DD-r²SCAN gives a Rh_{i} center in zinc-blende gallium arsenide (No. 216) (most favourable atomic arrangement for each defect charge) a P_min (q = 0), lowest principal value of the elastic dipole tensor P_ij (P > 0 for expansion) of 1.8 eV, a second-largest principal component of the elastic dipole tensor for charge state 0 (positive if the defect expands the lattice) of 4.2 eV and a maximum eigenvalue of the elastic dipole tensor P_ij for q = 0 (positive = expansive) of 8.0 eV. DFT-HSE06 predicts that Ca on Ga's site next to Li on Ga's site in β-Ga2O3 (C2/m) (in its lowest form at each charge) (remark: the supercell may bias an open shell's anisotropy; not checked against measurements) has a P_min (q = 0), lowest principal value of the elastic dipole tensor P_ij (P > 0 for expansion) of 8.3 eV, a second-largest principal component of the elastic dipole tensor for charge state 0 (positive if the defect expands the lattice) of 18.1 eV and a maximum eigenvalue of the elastic dipole tensor P_ij for q = 0 (positive = expansive) of 21.0 eV.